bare (0001) surface of α-Al2O3, Cl atom (bonded to Ta; Cl-Ta 2.44 Å) of intact adsorbed TaCl5, adsorption density 0.73 nm⁻² / r²SCAN ΔSCF on r²SCAN+rVV10 geometries (remark: not checked against measurements) / Cl 2p3/2 core-level shift vs. the mean of the 5 Cl atoms bonded to Ta in gas-phase TaCl5: -3.14 eV / initial-state term of the Cl 2p3/2 core-level binding-energy shift relative to Cl with an Ta neighbour in gaseous TaCl5, averaged over 5 such atoms: -2.16 eV / screening-induced part of the Cl 2p3/2 core-level shift relative to the average of 5 Cl atoms bonded to Ta in free TaCl5 molecules: -0.98 eV
orthorhombic RhSi (Pnma), point defect S_i, lowest-energy site, S coordinated by 1 Si and 3 Rh, host Si pushed off lattice sites, S from H2S with H2 released / DFT-r2SCAN (remark: not checked against measurements) / solution energy E_sol excluding zero-point energy: 3.84 eV / ZPE-corrected solution energy: 3.79 eV
A-type La2O3, O_i-O_i complex, defect charge -2, at the O position coordinated by 6 lanthanum atoms at 2.73 Å / DFT-r2SCAN / Bader charge on a single La atom at 6.9 Å from the defect centre: 2.06 e
Cl loss from adsorbed SiH3Cl to give SiH3* and Cl* on the Co/Si termination of CoSi(100) after preadsorption of 3.4 CH2CHCH2/nm², slab cell with a surface area of 1.17 nm² / harmonic transition-state theory on rev-vdW-DF2 (remark: this method missed its lab check on clean surfaces' barriers; the layer rearranges into a higher form than its reference, and a lower one may exist; it may split as it lands) / log10(k_1/s⁻¹), forward step, T = 200 °C: 5.0 / log10(k_1/s⁻¹), forward step, T = 300 °C: 6.3 / log10(k_1/s⁻¹), forward step, T = 400 °C: 7.2
I-covered Si(111) at 7.8 I atoms/nm², starting from the clean (2×2) reconstruction with adatoms and rest atoms, reaction I(g) → I(surface), 1.53 nm² slab cell / rev-vdW-DF2//r²SCAN+rVV10 (remark: r2SCAN+rVV10 missed its lab check on metals; a rebuilt layer, which a real surface needn't reach) / cumulative average reaction energy up to this coverage, starting from zero: -2.67 eV
glassy InGaZnO4, metal with the most spin at an O vacancy holding one H (charge 0; with one electron trapped on metals) / LAK on r²SCAN geometries (remark: not checked against measurements; a learned potential made the glass; the isotropic part lacks core polarization; such forms are almost never the stable ones; most sites may ionize in a larger cell; some sites aren't minima in HSE06; some sites ionize in HSE06; some sites have a separate and much higher structure than the next lower charge's) / ⟨A_iso(¹¹⁵In)⟩ over 21 sites where that is In: 4527 MHz / isotropic part of the ¹¹⁵In hyperfine tensor (lowest across 21 sites where the atom concerned is In): 1299 MHz / isotropic ¹¹⁵In HFCC (maximum over 21 sites with In as that atom): 8037 MHz / 1σ scatter of the indium-115 isotropic hyperfine interaction over 21 sites where that metal is In: 1970 MHz / isotropic ¹¹⁵In hyperfine coupling (mean over the 3 sites where it's bonded to 3 O and 1 H): 4860 MHz / isotropic part of the ¹¹⁵In hyperfine tensor, mean for the 10 sites bonded to 4 O: 4820 MHz
wurtzite AlN with 25% Ca and 25% Sn on the cation sublattice, fully relaxed, single Al24Ca12Sn12N48 SQS / DFT-r2SCAN (remark: the same calculation in r2SCAN+rVV10 missed its lab check) / high-frequency dielectric constant perpendicular to the c axis: 5.31 / electronic dielectric constant along [0001]: 5.52
protonolysis reaction Rh(OH)2F4(g) + H2O(g) → Rh(OH)3F3(g) + HF(g) / ωB97X-D3(BJ) / r(Rh–F) of the reacting bond in the first reactant: 1.87 Å / MBO(Rh–F) for the reacting bond in the first reactant: 0.78 / q_Hirshfeld(Rh) in the first reactant: 0.86 e / bond distance d(H–O) (reactant 2, reacting bond): 0.96 Å / Mayer bond order in reactant 2 of the H–O bond involved in the reaction: 1.00
hydroxylated (-111) face of monoclinic-phase ZrO2 bearing 4.5 bridging OH groups per square nanometer, surface O atom (bonded to H and Zr; 0.4 Å above the adsorbate-free surface's top heavy atom) beside intact adsorbed SiMe3(OMe), adsorption density 0.75 nm⁻² / r²SCAN ΔSCF on r²SCAN+rVV10 geometries (remark: its lab check passed, but had no case like this; a bond of the surface opens) / O 1s core-level binding energy (CLBE, from the surface's pre-adsorption vacuum level, aligned to one measured peak): 535.34 eV / O 1s core-level shift with respect to the substrate line: 0.68 eV / initial-state part of BE(O 1s) − BE(substrate O 1s): -0.35 eV / ΔBE_final(O 1s) vs. substrate peak: 1.03 eV
SiO2 on 4H-SiC(0001) and (000-1) (model 4), C atom (bonded to 1 C at 1.52 Å and 3 Si at 1.95 Å; 1.5 Å from the defect's centre; 1.3 Å into the 4H-SiC from the interface at the Si face (0001) of 4H-SiC) at a regular C-C bond with added NH (charge +1; spin moment 1 μB; 0.1 Å into the 4H-SiC from the interface at the Si face (0001) of 4H-SiC) in a stack / HSE06 ΔSCF (remark: atoms' shifts narrowly missed their lab check; one small model of the interface; the mean of any spin-split line; a bond of the stack has broken; the named bond stays whole, and another breaks) / C 1s core-level shift relative to the same atom in the defect-free structure: 1.00 eV
In-Ga-Zn oxide (amorphous, 4:1:1 metal atomic ratio), O atom (bonded to 3 In and 1 Zn at 1.97 to 2.17 Å), no defects, quench #6 / LAK on r²SCAN geometries (remark: such values missed their lab check; a learned potential made the glass) / ¹⁷O quadrupole coupling constant (C_Q): 1.93 MHz
wurtzite GaN (P6_3mc), Mg_Ga-Mg_Ga complex, charge -1, spin 1/2, about Cs symmetry, nucleus: Ga with 4 N at 1.93 to 1.96 Å, 4.96 Å from the atom with the most spin, mean of 2 alike / r²SCAN on HSE06 geometries / ⁶⁹Ga quadrupolar coupling constant C_Q: -5.72 MHz / net spin within the atom's Voronoi cell: 0.001 electrons
ideal, defect-free fcc Ag, stretched perpendicular to the (111) plane at 0 K, zero lateral and shear strain, smallest unit cell, which cannot slip, positive values tensile / DFT-PBEsol / normal stress at 0% strain: 0.0 GPa / normal stress at 3% strain: 4.8 GPa / normal stress at 6% strain: 8.6 GPa / normal stress at 9% strain: 11.4 GPa / normal stress at 12% strain: 13.4 GPa / normal stress at 15% strain: 14.6 GPa
Ti2AlC (P63/mmc), Y on Ti's site / DFT-r2SCAN (remark: not checked against measurements) / heat of solution of yttrium (references: bulk Y and bulk Ti): 1.84 eV
clean (100) facet of MgO, ordered monolayer of the thiol C10H5F17S (R-SH → RS* + H*, R = 1H,1H,2H,2H-perfluorodecyl, H* on a surface anion), grafting density 3.25 molecules/nm², 2 per simulation cell / rev-vdW-DF2 (remark: this kind of calculation missed its lab check; protons moved, so the layer isn't quite the equation's product) / film thickness from the topmost atom of the uncoated substrate to the topmost atom of the monolayer, ignoring hydrogen: 14.1 Å
low quartz (SiO2), B_Si-P_Si complex, N↑ − N↓ equivalent to 0 μB at q = 0 and 1 μB at q = -1, higher-lying local minimum at q = 0 / DFT-r2SCAN (remark: one charge is never the lowest (negative U); from an extrapolated curve; such values missed their lab check) / lattice relaxation energy in charge state -1, starting from the relaxed structure of charge state 0: 3.55 eV / Huang-Rhys parameter for charge state -1, from the relaxed geometry of charge state 0: 78